r2SCAN meta-GGA run on Co3Pt3Ni2 (space group Fmmm) (remark: doubtful: the cell and its end members may not have kept one structure) finished: excess enthalpy over a mechanical mixture of Pm-3m Co3Ni and Pm-3m Pt3Ni = -62.35 meV atom⁻¹